According to WC, the (11-20) facet of Cd<sub>2</sub>STe (space group R3m) (8.7 Å film) has a computed smallest direct gap of 1.419 eV.